First-principles data

According to PBEsol, CsKNa2Te2 in P-3m1 has a c13 of 8.15 GPa, a c33 of 20.08 GPa, a c44 of 9.94 GPa, a ν_VRH of 0.223, a longitudinal wave speed c_L in a polycrystal of 2.885 km/s and a v_t (polycrystal) of 1.723 km/s.

At the PBEsol level, a Ba-for-La substitution (Ba_La) in LaCuHf2N4 in Cmcm (substituted fraction x = 1/6) shows a theoretical highest occupied to lowest unoccupied eigenvalue gap of 0.000 eV.

According to HSE06, Co substituting for Pt in PtAgF4 in Fmmm (1 in 4) (remark: doubtful: it relaxed to a cell whose proportions differ from the given one's by over 8%) has a substitutional energy of -5.22 eV.

According to r2SCAN, the (1 0 0) surface of SrMgAgSn2 in I-4m2 (6.9 Å thick film) has a WF of 3.71 eV.

According to r2SCAN, a W-for-Zr substitution (W_Zr) in ZrPdAg in P4/nmm (substituted fraction x = 1/8) has a N(E) within ~0.4 eV of E_F of 0.445 states/eV per atom.

According to r²SCAN+D3(BJ), a neutral vacant Sr site (Va_Sr) in SrH2S2 in P-3m1 (45-atom host supercell, chemical potentials taken from the elemental phases) has an energy of formation of 8.64 eV.

At the HSE06 level, the (0001) surface of V4Mo in R-3m (4.3 Å film) (remark: doubtful: it includes the strain energy of another functional's geometry) shows a γ_surf of 2.88 J m⁻².

According to PBEsol, CrRu5Al4 in P4/mmm has a wavenumber of the lowest-lying optical phonon at the Brillouin zone centre (negative if imaginary) of 87.41 cm⁻¹.

According to r2SCAN, an Al-for-Nb substitution (Al_Nb) in L12 NbRu3 in Pm-3m (doped with 25% aluminum) has a unit-cell parameter a of 3.856 Å, an avg. dopant–NN distance (12 neighbors) of 2.682 Å and a relative variation of the volume per atom of -1.232 %.

At the PBEsol level, the (10-10) surface of Y3Ni2CuAl3 in P-62m (6.0 Å film) shows a γ_surf of 1.63 J m⁻².

According to HSE03, TiNbW2Al12 in Pmmm has a N(E) within ~0.4 eV of E_F of 0.284 states/eV per atom.

At the mBEEF level, CsLu2Br7 in Cmmm (remark: doubtful) shows an orientationally averaged effective hole mass (harmonic average) of 2.249 m₀.